DFT results

| formula | case | method | remark | shift of the onset of the O K-edge absorption (relative to the same atom without the defect) [eV] | shift of the centroid of the O K-edge absorption (relative to the same atom without the defect) [eV] |
|---|---|---|---|---|---|
| a-InGaZnO4 at a low density of 4.75 g/cm³ | O atom (neighbours Zn at 1.94 Å (which has 3 O), Zn at 2.06 Å (3 O), In at 2.20 Å (5 O), In at 2.21 Å (5 O); 2.78 Å from the defect) at an O vacancy (charge +2; the missing O was bonded to 1 In and 3 Zn; nearest metals In at 2.0 Å, Zn at 2.0 Å, Zn at 2.3 Å, Zn at 3.1 Å and Zn at 3.2 Å) | r2SCAN with a full core hole | such values missed their lab check; a learned potential made the glass | 0.26 | 0.09 |